Simulation summary

formula; space group; functional; result; lab value
ordered MgIn0.5Ga1.5; Cmmm, no. 65; DFT-r2SCAN; "volumetric mass density 5.27 g/cm3; formation energy ΔEcp relative to the most competing phases 92 meV per atom; cohesive energy 2.44 eV per atom; DOS at the Fermi level 0.35 per eV per atom"; -
strontium gallium aluminum oxide (SrGaAlO4); P1, no. 1; DFT-r2SCAN; "volumetric mass density 4.18 g/cm3; cohesive energy 5.68 eV per atom"; -
KInMo2O8; P-3m1; DFT-r2SCAN; "volumetric mass density 3.70 g/cm3; cohesive energy 5.24 eV per atom"; -
Hf3ZrHg5; I4mm; r2SCAN+rVV10; "volumetric mass density 14.62 g/cm3; formation energy ΔEcp relative to the most competing phases 24 meV per atom; cohesive energy 3.45 eV per atom; DOS at the Fermi level 0.59 per eV per atom"; -
sodium bisulfide; P21/m, no. 11; DFT-r2SCAN; "volumetric mass density 1.83 g/cm3; formation energy ΔEcp relative to the most competing phases -90 meV per atom; cohesive energy 2.93 eV per atom"; NaHS (R-3m): density = 1.79 g/cm³ (298 K)
Sr3Sb2O2Te4; C2/m, no. 12; r2SCAN+rVV10; "volumetric mass density 5.47 g/cm3; formation energy ΔEcp relative to the most competing phases 44 meV per atom; cohesive energy 4.05 eV per atom"; -
LiCuI2; I-42d; DFT-r2SCAN; "volumetric mass density 4.50 g/cm3; formation energy ΔEcp relative to the most competing phases 24 meV per atom; cohesive energy 2.77 eV per atom"; -
ScNbTe2; P-6m2; r2SCAN+rVV10; "volumetric mass density 7.16 g/cm3; formation energy ΔEcp relative to the most competing phases 259 meV per atom; cohesive energy 4.74 eV per atom; DOS at the Fermi level 0.21 per eV per atom"; -
Ba-Au compound BaAu; Fm-3m, no. 225; DFT-r2SCAN; "volumetric mass density 7.54 g/cm3; formation energy ΔEcp relative to the most competing phases 31 meV per atom; cohesive energy 3.49 eV per atom; DOS at the Fermi level 0.64 per eV per atom"; -
K3NbO(HF2)F5; C2/c, no. 15; DFT-r2SCAN; "volumetric mass density 2.88 g/cm3; formation energy ΔEcp relative to the most competing phases 16 meV per atom; cohesive energy 4.56 eV per atom"; -
Ba8(BrO3)(O2)2Br11; Cm, no. 8; r2SCAN+rVV10; "volumetric mass density 4.67 g/cm3; cohesive energy 4.22 eV per atom"; -
Pa-Pt-In compound PaPtIn; F-43m, no. 216; DFT-r2SCAN; "volumetric mass density 12.25 g/cm3; formation energy ΔEcp relative to the most competing phases 48 meV per atom; cohesive energy 5.59 eV per atom"; -
vanadium copper phosphide (VCuP); Pnma, no. 62; DFT-r2SCAN; "volumetric mass density 6.31 g/cm3; formation energy ΔEcp relative to the most competing phases 140 meV per atom; cohesive energy 4.46 eV per atom; DOS at the Fermi level 0.29 per eV per atom"; -
Mg4Hg3F12; R3; r2SCAN+rVV10; "volumetric mass density 5.32 g/cm3; formation energy ΔEcp relative to the most competing phases 98 meV per atom; cohesive energy 3.96 eV per atom"; -
Sr-Mg-Hg compound SrMg2Hg; Cmcm, no. 63; DFT-r2SCAN; "volumetric mass density 5.01 g/cm3; formation energy ΔEcp relative to the most competing phases 7 meV per atom; cohesive energy 1.74 eV per atom; DOS at the Fermi level 0.54 per eV per atom"; -
MgTaC2O5; C2/m, no. 12; r2SCAN+rVV10; "volumetric mass density 4.33 g/cm3; formation energy ΔEcp relative to the most competing phases 255 meV per atom; cohesive energy 6.51 eV per atom"; -